Relaxed structures from a DFT study of S at the Σ9 (114)[1-10] symmetric tilt grain boundary in bcc W

They can include metastable forms and reference structures, such as a clean host or a free molecule. Learned potentials proposed many of the starting structures, and made any amorphous part.

A slab (SW136), relaxed in r2SCAN with the first 16 atoms held:
137
Lattice="8.9633 0 0 0 9.507 0 0 0 37.62" pbc="T T F"
W 1.118 1.803 18.178
W 5.6 1.803 18.178
W 3.359 6.556 18.178
W 7.84 6.556 18.178
W 3.359 2.422 19.539
W 7.84 2.422 19.539
W 1.118 7.175 19.539
W 5.6 7.175 19.539
W 1.118 4.515 19.801
W 5.6 4.515 19.801
W 3.359 9.269 19.801
W 7.84 9.269 19.801
W 1.118 1.886 20.932
W 5.6 1.886 20.932
W 3.359 6.64 20.932
W 7.84 6.64 20.932
S 5.591 1.962 5.395
W 3.405 2.348 6.494
W 7.777 2.349 6.494
W 1.109 7.124 6.511
W 5.59 7.108 6.511
W 5.593 0.1 7.076
W 1.112 0.169 7.159
W 3.333 4.893 7.156
W 7.856 4.892 7.156
W 1.112 2.854 7.771
W 5.594 2.89 7.809
W 3.354 7.604 7.789
W 7.835 7.605 7.789
W 3.36 0.738 8.515
W 7.829 0.738 8.514
W 1.113 5.506 8.513
W 5.595 5.505 8.516
W 3.343 3.416 9.315
W 7.848 3.415 9.315
W 1.114 8.174 9.321
W 5.595 8.158 9.335
W 5.595 1.286 10.036
W 1.113 1.297 10.053
W 3.35 6.047 10.057
W 7.839 6.047 10.057
W 1.114 3.921 10.8
W 5.596 3.92 10.791
W 3.357 8.675 10.798
W 7.835 8.675 10.798
W 3.356 1.799 11.531
W 7.835 1.799 11.531
W 1.114 6.555 11.534
W 5.595 6.554 11.535
W 3.357 4.448 12.289
W 7.835 4.448 12.289
W 1.114 9.202 12.289
W 5.596 9.201 12.296
W 1.116 2.34 13.044
W 5.597 2.339 13.038
W 3.355 7.094 13.045
W 7.838 7.093 13.045
W 3.357 0.226 13.774
W 7.838 0.226 13.773
W 1.116 4.979 13.774
W 5.598 4.978 13.775
W 3.357 2.859 14.519
W 7.838 2.859 14.519
W 1.115 7.614 14.522
W 5.597 7.613 14.52
W 1.115 0.735 15.262
W 5.597 0.736 15.264
W 3.356 5.489 15.262
W 7.839 5.489 15.262
W 1.116 3.399 16.027
W 5.598 3.398 16.026
W 3.356 8.152 16.029
W 7.839 8.152 16.029
W 3.357 1.264 16.787
W 7.839 1.264 16.787
W 1.116 6.016 16.787
W 5.598 6.016 16.788
W 3.358 3.976 17.465
W 7.84 3.976 17.465
W 1.118 8.73 17.467
W 5.599 8.73 17.466
W 3.359 4.044 21.601
W 7.84 4.044 21.601
W 1.118 8.797 21.6
W 5.6 8.797 21.601
W 3.358 1.349 22.343
W 7.84 1.349 22.344
W 1.117 6.102 22.343
W 5.599 6.102 22.343
W 1.117 3.485 23.084
W 5.599 3.485 23.084
W 3.358 8.238 23.084
W 7.84 8.238 23.084
W 1.118 0.825 23.85
W 5.6 0.825 23.85
W 3.359 5.578 23.85
W 7.84 5.578 23.85
W 3.358 2.948 24.574
W 7.84 2.948 24.574
W 1.118 7.702 24.574
W 5.599 7.702 24.574
W 3.358 0.308 25.32
W 7.839 0.308 25.32
W 1.117 5.061 25.32
W 5.598 5.061 25.32
W 1.116 2.42 26.071
W 5.598 2.42 26.071
W 3.357 7.173 26.071
W 7.839 7.173 26.071
W 3.357 4.537 26.821
W 7.839 4.537 26.821
W 1.116 9.29 26.821
W 5.598 9.29 26.821
W 3.357 1.912 27.556
W 7.838 1.912 27.556
W 1.116 6.666 27.556
W 5.597 6.666 27.556
W 1.117 4.037 28.29
W 5.598 4.037 28.29
W 3.357 8.79 28.29
W 7.839 8.79 28.29
W 1.116 1.366 29.101
W 5.597 1.366 29.101
W 3.357 6.12 29.101
W 7.838 6.12 29.101
W 3.357 3.467 29.841
W 7.839 3.467 29.841
W 1.116 8.221 29.84
W 5.598 8.221 29.841
W 3.355 0.738 30.454
W 7.836 0.738 30.454
W 1.114 5.492 30.454
W 5.596 5.492 30.454
W 1.114 2.982 31.109
W 5.595 2.982 31.109
W 3.354 7.735 31.109
W 7.836 7.735 31.109

A slab (SW136), relaxed in r2SCAN with the first 16 atoms held:
137
Lattice="8.9633 0 0 0 9.507 0 0 0 37.62" pbc="T T F"
W 1.118 1.803 18.178
W 5.6 1.803 18.178
W 3.359 6.556 18.178
W 7.84 6.556 18.178
W 3.359 2.422 19.539
W 7.84 2.422 19.539
W 1.118 7.175 19.539
W 5.6 7.175 19.539
W 1.118 4.515 19.801
W 5.6 4.515 19.801
W 3.359 9.269 19.801
W 7.84 9.269 19.801
W 1.118 1.886 20.932
W 5.6 1.886 20.932
W 3.359 6.64 20.932
W 7.84 6.64 20.932
W 3.35 2.368 6.505
W 7.832 2.368 6.505
W 1.109 7.122 6.505
W 5.591 7.122 6.505
W 1.112 0.128 7.159
W 5.594 0.128 7.159
W 3.353 4.881 7.159
W 7.835 4.881 7.159
W 1.114 2.857 7.776
W 5.595 2.857 7.776
W 3.354 7.611 7.776
W 7.836 7.611 7.776
W 3.354 0.754 8.511
W 7.836 0.754 8.511
W 1.113 5.508 8.511
W 5.595 5.508 8.511
W 3.356 3.424 9.323
W 7.837 3.424 9.323
W 1.115 8.178 9.323
W 5.596 8.178 9.323
W 1.114 1.3 10.057
W 5.595 1.3 10.057
W 3.355 6.054 10.057
W 7.836 6.054 10.057
W 1.115 3.927 10.799
W 5.596 3.927 10.799
W 3.356 8.681 10.799
W 7.837 8.681 10.799
W 3.355 1.804 11.534
W 7.836 1.804 11.534
W 1.114 6.558 11.534
W 5.596 6.558 11.534
W 3.356 4.452 12.291
W 7.837 4.452 12.291
W 1.115 9.206 12.291
W 5.597 9.206 12.291
W 1.116 2.344 13.045
W 5.598 2.344 13.045
W 3.357 7.097 13.045
W 7.838 7.097 13.045
W 3.357 0.229 13.774
W 7.839 0.229 13.774
W 1.117 4.983 13.773
W 5.598 4.983 13.773
W 3.357 2.862 14.521
W 7.838 2.862 14.521
W 1.116 7.616 14.521
W 5.597 7.616 14.521
W 1.116 0.737 15.263
W 5.597 0.737 15.263
W 3.357 5.491 15.263
W 7.838 5.491 15.263
W 1.116 3.4 16.029
W 5.598 3.4 16.029
W 3.357 8.154 16.029
W 7.838 8.154 16.029
W 3.357 1.265 16.787
W 7.839 1.265 16.787
W 1.116 6.018 16.787
W 5.598 6.018 16.786
W 3.359 3.977 17.466
W 7.84 3.977 17.466
W 1.118 8.73 17.467
W 5.599 8.73 17.467
W 3.359 4.045 21.599
W 7.841 4.044 21.6
W 1.118 8.798 21.602
W 5.6 8.797 21.602
W 7.84 1.349 22.343
W 3.358 1.351 22.344
W 1.118 6.102 22.343
W 5.598 6.102 22.343
W 1.117 3.485 23.083
W 5.598 3.485 23.083
W 3.358 8.239 23.086
W 7.84 8.236 23.084
W 7.84 5.577 23.849
W 1.117 0.824 23.85
W 5.601 0.823 23.85
W 3.358 5.578 23.851
W 3.358 2.946 24.572
W 7.84 2.948 24.573
W 1.117 7.7 24.576
W 5.6 7.7 24.576
W 3.358 0.307 25.319
W 7.839 0.306 25.318
W 1.118 5.061 25.322
W 5.598 5.061 25.322
W 1.117 2.419 26.069
W 5.598 2.419 26.069
W 3.357 7.177 26.074
W 7.839 7.173 26.076
W 3.358 4.545 26.823
W 7.839 4.538 26.821
W 1.122 9.29 26.823
W 5.593 9.29 26.823
W 7.839 1.909 27.547
W 3.357 1.911 27.565
W 1.115 6.667 27.562
W 5.599 6.668 27.562
W 1.108 4.033 28.295
W 5.606 4.033 28.295
W 3.357 8.783 28.297
W 7.839 8.788 28.283
W 1.118 1.363 29.093
W 5.596 1.363 29.092
W 3.357 6.083 29.077
W 7.838 6.117 29.113
W 7.839 3.45 29.838
W 3.357 3.461 29.823
W 1.12 8.212 29.827
W 5.593 8.211 29.826
W 1.154 5.481 30.442
W 5.555 5.482 30.444
W 7.837 0.738 30.451
W 3.355 0.847 30.538
W 1.113 2.947 31.115
W 5.596 2.949 31.113
W 7.836 7.755 31.099
W 3.355 7.821 31.185
S 3.352 0.005 32.771
